Crystal; Space group; Case; experiment; Functional; Remark; Result
tetragonal Cu2ErSi2; I4/mmm, No. 139; -; -; SOGGA; doubtful: it includes the strain energy of another functional's geometry; energy of formation -0.62 eV/atom
triclinic Ni4Pt3Co3Fe2; P-1, No. 2; -; -; r2SCAN; -; net moment 1.32 μB/atom
TiBiSe2; P-6m2; neutral Bi vacancy, 36-atom cell; -; r2SCAN; doubtful; net spin moment of the cell 6.732 μB
In4GaAl2As7; R3m; -; -; BEEF-vdW; -; calculated gap between filled and empty levels 0.022 eV
monoclinic FeCaO2Cl; C2/m, No. 12; -; -; GW (G0W0 from r2SCAN); not the ground state; "calculated widest gap near the Fermi level 3.189 eV; calculated gap between filled and empty levels 3.189 eV"
bcc tantalum; -; (001) surface plane, 8.2 Å thick film; Ta (Im-3m): mean surface energy = 2.5 J/m² (solid at melting point); r2SCAN; -; surface energy 2.68 J/m2
trigonal Zn2CdS3; P31m, No. 157; -; -; BLYP+D3; doubtful: it includes the strain energy of another functional's geometry; energy of formation -0.97 eV/atom
MgLaNi2Ga2; P-3m1; (11-20) surface, 4.2 Å film; -; r2SCAN; -; density of states within about 0.2 eV of the Fermi level 0.662 states/eV per atom